Calculated properties

Task: estimate the DFT-r2SCAN result for a-Si₀.₅₈Mg₀.₄₂O₁.₅₈ (remark: a learned potential made the glass).
Answer: formation energy -2.914 eV/atom

Task: estimate the r2SCAN+rVV10 result for amorphous Ge29Sb20Te51 (remark: a learned potential made the glass; this method failed its lab check; its conductivities tend to be low).
Answer: Allen-Feldman thermal conductivity (600 K) 0.156 W/(m K)